crystal  system  functional  remark  core-level In 3d binding-energy shift (relative to its element's mean in the defect-free film) [eV]
InGaZnO4 (amorphous, quench rate = 3 K/ps)  In atom (with a share of the trapped electrons; neighbours O at 2.06, 2.11, 2.14 and 2.25 Å; nearest metal Ga at 2.77 Å; 1.98 Å from the defect) at an O vacancy (charge 0; the missing O was bonded to 2 In, 1 Ga and 1 Zn; nearest metals Ga at 1.5 Å, Zn at 1.8 Å, In at 2.0 Å, In at 2.5 Å and Zn at 3.3 Å)  LAK ΔSCF on r2SCAN geometries  not checked against measurements; a learned potential made the glass  -0.20